Calculated properties

compound	system	method	remark	distance from the Sb solute to the nearest Ni atom [angstrom]	distance from the Sb solute to the nearest Si atom [angstrom]	distance from the Sb solute to the nearest C atom [angstrom]	q<sub>Bader</sub> of the Sb solute [e]	Hirshfeld magnetic moment of the Sb solute [Bohr magnetons]	site volume of the Sb solute from Voronoi tessellation [Å^3]
Sb_Si substitutional defect at the coincidence interface formed by the Si-terminated (111) surfaces of NiSi<sub>2</sub> and zinc-blende SiC	ground-state solute site, one solute per 1.13 nm² of interface, lattice-matched at 9:13 surface cells with a 13.9° twist, SiC strained by 2.9% and 2.9%	r2SCAN	an idealized interface, with no sites tried inside the SiC	2.43	2.47	3.27	-0.06	0.00	17.8